Simulation summary

compound & functional & remark & log10 of the tunnelling current at breakdown [A/cm²] \\
\hline
10 µm of 2H-SiC, doped to 2e16 cm⁻³ & Quantum ESPRESSO (PBE) & an upper limit & -20 \\